{"formula": "NbW3S8", "sg": "R-3m, rhombohedral", "xc": "BEEF-vdW", "remark": "doubtful: the cell and its end members may not have kept one structure", "energy of mixing from NbS2 and WS2 in the R-3m structure [meV/atom]": -10.17}